Calculated properties

PbSc2GeO6 in R3; HSE06 (remark: doubtful: it includes the strain energy of another functional's geometry); formation energy: -2.52 eV/atom